Calculated properties

tetragonal TlInTe2 (I4/mcm) by LAK -> vL 2.36 km s⁻¹, speed of sound (shear) 1.29 km s⁻¹, θD 126 K; vs experiment: Debye temperature = 148 K (TlSe type)